Simulation summary

hydroxylated α-cristobalite SiO2(101) (single silanols, 4.9 OH/nm²), band of the antisymmetric Mo-Cl stretch of Cl bonded to Mo (the higher in wavenumber of 2 such; one mode per cell) at the reacting site before the step O-MoCl4* + NH3 → O-MoCl3(NH2)* + HCl (earlier: MoCl5 binds at O-H and loses Cl as HCl), cell area 1.6 nm² by PBEsol => d_avg of the bonds involved in the stretching mode 2.236 Å